{"compound": "low-density amorphous structure of InGaZnO4 at 5.24 grams per cubic centimetre", "system": "O vacancy (charge +1; the missing O was bonded to 1 Ga and 3 Zn; nearest metals Ga at 1.8 Å, Zn at 2.5 Å, Zn at 2.5 Å, Zn at 2.7 Å and Zn at 3.7 Å)", "method": "HSE06", "remark": "not checked against measurements; a learned potential made the glass", "energy with respect to the mean of the two adjacent charge states (positive means this state is never stable) [eV]": 1.32}